Calculations on InIr6Ti5 in Cmmm, #65 with r²SCAN yield a d_NN(Ti–Ir) of 2.64 angstrom and a d_NN(Ir–In) of 2.74 angstrom.